Calculated properties

According to r2SCAN meta-GGA, orthorhombic AgCa₂Si₃ in Fmmm has a bulk modulus of 68 GPa.